LiNi2CrO4 (P2/m) by r2SCAN+U => E_f -1.75 eV/atom
Cs₂SnSb₂ (Ibam, #72) by r2SCAN+rVV10 => E_f -0.52 eV/atom
LiHg5 (P-62m) by DFT-r2SCAN => E_f -0.12 eV/atom
NaAgIn₄Sn (P4/mmm, #123) by DFT-PBEsol => E_f -0.07 eV/atom
Rb2Bi2Cl5F3 (Amm2) by r2SCAN+rVV10 => E_f -2.08 eV/atom
antifluorite K₂O by DFT-r2SCAN => E_f -1.17 eV/atom [lab value: formation enthalpy = -361.5 kJ/mol (298 K)]
KAgO (Ibam) by r2SCAN+rVV10 => E_f -0.84 eV/atom
LiBaInAs2 (Cccm) by DFT-HSE06 => E_f -0.86 eV/atom
Li₃Sr₂Cu₂N₃ (Cmmm, #65) by DFT-r2SCAN => E_f -0.49 eV/atom
PbIn₃F₅ (R32, #155) by optB86b-vdW => E_f -1.93 eV/atom
NaCu2NbS4 (P-42m) by DFT-r2SCAN => E_f -0.90 eV/atom
CaBrCl (Pca2₁, #29) by DFT-r2SCAN => E_f -2.49 eV/atom